According to optB88-vdW, monoclinic Hf$_{3}$Se$_{4}$Te$_{2}$ in No. 12 has a volume of 27.5 Å³ per atom.

According to DSH, As2S2Se in R-3m has a theoretical smallest direct gap of 1.388 eV.